Computed values

1. SiH$_2$I$_2$ adsorbate on Mo(111): optB88-vdW//rev-vdW-DF2 (remark: the same calculation in rev-vdW-DF2 missed its lab check on binding energies; some starts fell apart, so it may be short-lived) harmonic-oscillator adsorption free energy at 10 Pa, 200 °C -0.13 eV, harmonic-oscillator adsorption free energy at 10 Pa, 300 °C 0.12 eV, harmonic-oscillator adsorption free energy at 10 Pa, 400 °C 0.36 eV
2. AlH$_2$Cl adsorbate on Ru(0001): optB88-vdW//rev-vdW-DF2 (remark: the same calculation in rev-vdW-DF2 missed its lab check on binding energies) harmonic-oscillator adsorption free energy at 10 Pa, 200 °C -2.19 eV, harmonic-oscillator adsorption free energy at 10 Pa, 300 °C -1.94 eV, harmonic-oscillator adsorption free energy at 10 Pa, 400 °C -1.69 eV
3. adsorbed SiH$_3$Cl on the Mo–Si-terminated t-MoSi$_2$(110) surface (t = tetragonal): optB88-vdW//rev-vdW-DF2 (remark: the same calculation in rev-vdW-DF2 missed its lab check on binding energies) harmonic-oscillator adsorption free energy at 10 Pa, 200 °C -0.32 eV, harmonic-oscillator adsorption free energy at 10 Pa, 300 °C -0.07 eV, harmonic-oscillator adsorption free energy at 10 Pa, 400 °C 0.17 eV
4. NiCp2 adsorbed on Ni/Si-terminated NiSi(010) (axes b < a < c): rev-vdW-DF2 (remark: this method missed its lab check on binding energies) harmonic-oscillator adsorption free energy at 10 Pa, 200 °C -0.63 eV, harmonic-oscillator adsorption free energy at 10 Pa, 300 °C -0.33 eV, harmonic-oscillator adsorption free energy at 10 Pa, 400 °C -0.03 eV